First-principles data

| Formula | Symmetry | Case | Theory | Remark | Result | experimental value |
|---|---|---|---|---|---|---|
| Ta2RuAl3 | P63/mmc | - | r2SCAN | - | unit-cell edge length a 5.117 Å; cell parameter along the c axis 8.074 Å | - |
| In$_5$S$_7$ | C2/m | neutral vacancy on the S sublattice (VS) (site 1 of 4), S-rich limit, 36-atom supercell | SOGGA | doubtful: it includes the strain energy of another functional's geometry | ΔE$_f$ 2.04 eV | - |
| Co$_6$PdNi | P3m1 | (11$\bar{2}$0) face, 6.3 Å thick | r2SCAN | - | vacuum work function 4.49 eV | - |
| NbBr$_2$I$_2$ | Immm | substitutional Te impurity at the I site (TeI) (site 1 of 2), on 1 of 16 sublattice sites | HSE06+D3 | - | unit-cell edge length a 7.611 Å; b lattice parameter 8.661 Å; cell parameter along the c axis 10.22 Å; average distance from the impurity site to the 2 nearest atoms 2.669 Å; volumetric strain based on volume per atom -0.093 % | - |
| spinel MgV$_2$O$_4$ | - | substitutional Hf impurity at the Mg site ($\mathrm{Hf_{Mg}}$), on 1 of 4 sublattice sites | PBEsol | not the ground state | near-Fermi-level density of states (DOS, window half-width ≈ 0.4 eV) 0.584 states/eV per atom; DOS spin polarization near E$_F$ 66.79 %; net spin magnetisation per cell 16.93 μB; highest spin magnetic moment among all atomic sites 1.952 μB | - |
| ordered Ga$_{0.5}$Al$_{0.5}$P | C2/m | - | PBEsol | - | mean atomic volume 20.6 Å3/atom | - |
| ordered PtS$_{0.4}$Se$_{1.2}$Te$_{0.4}$ | Cm | neutral vacancy on the Pt sublattice (VPt) (next to 4 Se and 2 Te), cell size N$_{atoms}$ = 30 | r2SCAN+D3(BJ)-ATM+SOC | - | near-Fermi-level density of states (DOS, window half-width ≈ 0.4 eV) 0.289 states/eV per atom | - |
| Ba$_2$Sr$_7$ | P$\bar{3}$m1 | (10$\bar{1}$0) face, 11.6 Å thick | r2SCAN | - | vacuum work function 2.41 eV | - |
| ordered AgGaTe$_{0.25}$S$_{0.25}$Se$_{1.5}$ | P1 | - | LDA | doubtful: it includes the strain energy of another functional's geometry | mixing energy relative to Ag$_2$Ga$_2$SSe$_3$ and Ag$_2$Ga$_2$TeSe$_3$ in the P1 structure -10.94 meV/atom | - |
| Sb4Se3Te3 | Cm | P substituting for Te (site 2 of 3), 1 in 9 | PET-OMAD-S (machine-learned potential) | doubtful: it includes the strain energy of another functional's geometry | substitution energy 0.70 eV | - |
| Pd$_3$Au$_4$ | Immm | (010) face, 7.9 Å thick | MACE-MPA-0 (machine-learned potential) | - | E$_{surf}$ 1.28 J/m2 | - |
| AuAg8 | I4/mmm | (100) surface, 12.9 Å film | PBEsol | - | vacuum work function 4.30 eV | - |
| NiSn$_4$Sb$_5$ | Fmmm | - | r2SCAN | - | near-Fermi-level density of states (DOS, window half-width ≈ 0.4 eV) 0.528 states/eV per atom | - |
| Cd2Zn2S3Te | R3m | (11-20) surface, 8.1 Å film | WC | - | electron affinity χ 3.79 eV | - |
| GdCrO4 | I41/amd | (110) surface, 10.1 Å film | HSE06 | doubtful: it includes the strain energy of another functional's geometry | E$_{surf}$ 0.77 J/m2 | - |
| TaPd2Zn | P4/mmm | (110) surface, 4.0 Å film | r2SCAN | - | E$_{surf}$ 2.03 J/m2 | - |
| BaAl2S4 | P4/nbm | - | PBEsol | - | calculated E$_{gap}$ 3.66 eV | BaAl2S4 (cubic, Pa-3): band gap 4.1 eV |
| NbMo$_2$CrN$_4$ | P3m1 | substitutional Ta impurity at the Nb site (TaNb), on 1 of 4 sublattice sites | GAM | - | near-Fermi-level density of states (DOS, window half-width ≈ 0.4 eV) 0.558 states/eV per atom | - |
| B$_4$P$_2$AsSb | Cm | substitutional Ge impurity at the As site (GeAs), on 1 of 4 sublattice sites | r2SCAN | - | unit-cell edge length a 11.20 Å; b lattice parameter 3.351 Å; cell parameter along the c axis 5.884 Å; average distance from the impurity site to the 4 nearest atoms 2.102 Å; volumetric strain based on volume per atom -0.121 % | - |
| Cs2Y2S3Te | P3m1 | (11-20) surface, 10.3 Å film | r2SCAN+D3(BJ) | - | electron affinity χ 1.79 eV | - |
| VPt8 | I4/mmm | - | HSE06 | - | calculated E$_{gap}$ 0.00 eV | - |
| SnSb$_3$ | Pmm2 | neutral H interstitial defect ($\mathrm{H_{i}}$), Sn-rich limit, 32-atom supercell | r2SCAN+SOC | doubtful: it includes the strain energy of another functional's geometry | ΔE$_f$ 0.80 eV | - |
| Y$_2$NiF$_8$ | C2/m | (110) face, 16.5 Å thick | PET-OMat-S (machine-learned potential) | - | E$_{surf}$ 0.98 J/m2 | - |
| Sc$_4$SiAsS$_2$ | P2/m | substitutional Sn impurity at the As site (SnAs), on 1 of 4 sublattice sites | r2SCAN-L | doubtful: the average over energy may be far from the value at the Fermi level itself, and can even change the other way | near-Fermi-level density of states (DOS, window half-width ≈ 0.4 eV) 0.276 states/eV per atom | - |
| Ca$_4$NBiSe | Cmcm | neutral H interstitial defect ($\mathrm{H_{i}}$), cell size N$_{atoms}$ = 28 | PBEsol | - | calculated largest spacing between adjacent energy levels near the Fermi level 0.807 eV; calculated energy gap between occupied and unoccupied states 0.000 eV | - |
| Gd$_3$InO$_6$ | R$\bar{3}$ | substitutional Zn impurity at the In site (ZnIn) (site 2 of 2), on 1 of 4 sublattice sites | N12 | doubtful: it includes the strain energy of another functional's geometry | substitution energy 2.63 eV | - |
| RuRh2Pt | I4/mmm | (100) surface, 9.5 Å film | OFR2 | - | near-Fermi-level density of states (DOS, window half-width ≈ 0.2 eV) 1.360 states/eV per atom | - |
| Hf4SSe7 | Pm | Zr substituting for Hf (site 3 of 4), 1 in 8 | HSE06+D3(BJ) | - | calculated largest spacing between adjacent energy levels near the Fermi level 1.147 eV; calculated energy gap between occupied and unoccupied states 1.147 eV | - |
| ScNi2B2C | I4/mmm | - | PBEsol | - | heat of formation -0.53 eV per atom | - |
| SrGaSiH | P3m1 | substitutional Sn impurity at the Ga site (SnGa), on 1 of 9 sublattice sites | PBEsol | - | calculated energy gap between occupied and unoccupied states 0.000 eV | - |
| RuScK2O6 | Fm-3m, No. 225 | neutral scandium-on-ruthenium antisite (Sc_Ru), 40-atom cell, from the pure elements | r2SCAN+rVV10 | - | ΔE$_f$ -0.70 eV | - |
| CsMnO$_6$At | P312 | neutral Cu interstitial defect ($\mathrm{Cu_{i}}$), cell size N$_{atoms}$ = 27 | SOGGA | - | net spin magnetisation per cell 8 μB; highest spin magnetic moment among all atomic sites 2.425 μB | - |